beta-C2S, silicon monovacancy by r2SCAN with HSE06 band edges (remark: further charges may be stable) -> PL FWHM (300 K, electron capture, initial charge -3) 0.76 eV
monoclinic strontium dialuminate (C2/c), substitutional samarium impurity at the strontium site by r2SCAN with HSE06 band edges (remark: further charges may be stable) -> emission FWHM at room temperature for hole capture in charge state 0 0.63 eV
monoclinic Ga2TeS2 (Cc), substitutional cobalt impurity at the gallium site, Wyckoff position 4a (0, 0.07, 0) by hybrid DFT (HSE06) -> (-/0) thermodynamic transition level above the valence band edge 0.48 eV, (-/0) thermodynamic transition level below the conduction band edge 2.05 eV
orthorhombic Cu2SnTe3 (Imm2), (101)-oriented surface, terminated by 2 Cu over Sn by r2SCAN+rVV10 -> electron work function 4.44 eV
SiGe, Hf migration by the interstitial mechanism, ordered zinc-blende, charge +1, unpaired electrons: 3 by RPA+ on HSE06's orbitals (remark: If the spin changes on the way, to 1 unpaired electrons, the barrier in r2SCAN could be as low as 1.88 eV; If the spin changes on the way, to 1 unpaired electrons, the barrier in HSE06 could be as low as 1.95 eV; The program warned of gap_may_close) -> E_mig for diffusion in three dimensions 2.22 eV
4H-SiC (P63mc), B on C's site next to P on C's site by DFT (r2SCAN) -> (0/+) thermodynamic transition level above the valence band edge 0.13 eV
tetragonal Cu2BeSiS4 (I-42m), beryllium-on-silicon antisite by r2SCAN with HSE06 band edges -> N_unpaired (q = 0) 2, N_unpaired (q = -1) 1, N_unpaired (q = -2) 0.00
rhombohedral HgGaSbTe (R3m) by r2SCAN+rVV10 -> E_f -0.18 eV/atom
ScAg4 (I4/m), neutral Ag vacancy, Ag-rich by DFT (r2SCAN) -> defect formation energy 1.23 eV
orthorhombic Na2Mg2FeH8 (Pbam), (110)-oriented surface, terminated by H over 2 Na, from the bulk band edges by DFT (r2SCAN) -> conduction band minimum below the vacuum level 1.02 eV
PrErH2Cl4 (P-6m2), interstitial H, in equilibrium with the phases into which the crystal would decompose by r2SCAN+rVV10 with HSE06 band edges -> charge-state +1 formation energy (E_F at the VB maximum) -0.88 eV, charge-state 0 formation energy (E_F at the VB maximum) 3.01 eV, charge-state -1 formation energy (E_F at the VB maximum) 6.09 eV
zinc-blende mercuric sulfide, sulfur monovacancy by r2SCAN+rVV10 with HSE06 band edges (remark: further charges may be stable) -> (+/2+) thermodynamic transition level above the valence band edge 0.38 eV, (+/2+) thermodynamic transition level below the conduction band edge 0.01 eV, (0/+) thermodynamic transition level above the valence band edge 0.39 eV, (0/+) thermodynamic transition level below the conduction band edge 0.00 eV